| Crystal | Space group | System | Theory | Remark | Total magnetic moment difference (cell with one vacancy minus perfect cell) [μ_B] |
|---|---|---|---|---|---|
| tetragonal LiBe$_2$BO$_4$ | I$\bar{4}$2m | neutral O monovacancy | hybrid DFT (HSE06) | - | 0.00 |
| orthorhombic Y$_2$BeTe$_4$ | Pnma | neutral Y monovacancy | r²SCAN+rVV10 | - | 1.52 |
| MgMo2O7 | C2/c | neutral O vacancy | DFT (r2SCAN) | - | 0.00 |
| trigonal Mg$_5$Ni$_3$Ta$_4$O$_{18}$ | P3 | neutral O monovacancy | r²SCAN+U | - | 0.00 |
| Hg9Cd11Te4S16 | P-4 | neutral Cd vacancy | r²SCAN+rVV10 | - | 0.00 |
| tetragonal TaNi$_2$Pd | P4/nmm | neutral Ni monovacancy | DFT (r2SCAN) | - | 0.00 |
| cubic ScAgSi | F$\bar{4}$3m | neutral Ag monovacancy | DFT (r2SCAN) | - | 0.00 |
| K2ZnSb(SH)S3 | P-1 | neutral Zn vacancy | DFT (r2SCAN) | - | 0.00 |
| TiGe2O6 | Pnnm | neutral O vacancy | DFT (r2SCAN) | unsure | 0.00 |
| tetragonal KY$_2$AgO$_5$ | P4/mbm | neutral O monovacancy | DFT (r2SCAN) | - | 2 |
| rock-salt BaTe | Fm$\bar{3}$m | neutral Te monovacancy | r²SCAN+rVV10 | - | 0.98 |
| rhombohedral KBiTe$_2$ | R$\bar{3}$m | neutral Te monovacancy | r²SCAN+rVV10 | - | 0.00 |